First-principles data

## m-HfO2, pair made of tantalum incorporated on the hafnium sublattice and zirconium incorporated on the hafnium sublattice (TaHf–ZrHf), charge -1, spin 1, about C1 symmetry, nucleus: Ta with 7 O at 2.10 to 2.26 Å, part of the defect and with the most spin
HSE06 results
remark: transition-metal guests' couplings missed their lab check; the orbital term is left out, and may be large; the isotropic part lacks core polarization; in a test radical the isotropic part was over 25% off the all-electron value
axial component b of the ¹⁸¹Ta hyperfine tensor (A∥ = A_iso + 2b): -19.2 MHz

## 4H-SiC, tantalum incorporated on the silicon sublattice (TaSi), 4H polytype, charge 0, spin 1/2, on the quasi-cubic site of Si, about C1 symmetry, nucleus: Ta with 5 C at 2.02 to 2.92 Å, part of the defect and with the most spin
HSE06 results
remark: transition-metal guests' couplings missed their lab check; not fully relaxed; the orbital term is left out, and may be large; the isotropic part lacks core polarization; in a test radical the isotropic part was over 25% off the all-electron value
axial component b of the ¹⁸¹Ta hyperfine tensor (A∥ = A_iso + 2b): -46.7 MHz